Computed values

At the r2SCAN+rVV10 with HSE06 band edges level, the GaP(110)/tetragonal PbTiO3(100) heterojunction shows a valence offset (film less substrate) of 1.12 eV and a conduction offset (film less substrate) of 0.48 eV. At the r2SCAN+rVV10 with HSE06 band edges level, the ScF3(110)/AgAlO2(10-10) heterojunction shows a valence offset (film less substrate) of -4.00 eV and a conduction offset (film less substrate) of 1.92 eV.